Computed values

* AlGa$_7$Se$_7$Te [P3m1], neutral point defect V$_{\mathrm{Se}}$ (site 6 of 7), supercell size: 48 atoms, reference: pure elements: r2SCAN+D3(BJ) defect formation enthalpy ΔH$_f$ 3.3 eV
* NiZn$_3$Zr$_2$, (10$\bar{1}$0)-oriented film, slab thickness of about 9 Å, indexed in the ordered cell, Zn atoms nearest the surface replaced with Hg: BEEF-vdW net spin moment 0.2 μB/atom
* (001)-oriented NbSi$_6$Ti$_2$ surface [C222], film 19.7 angstroms in thickness: DFT (PBEsol) surface energy per unit area 2.2 J/m²
* Ti3Ni4Ge2SnSi [Imm2]: TM (remark: doubtful: it includes the strain energy of another functional's geometry) mixing enthalpy with respect to Immm Ti$_3$Ni$_4$Ge$_2$Si$_2$ and Immm Ti$_3$Ni$_4$Ge$_2$Sn$_2$ 3.828 meV atom⁻¹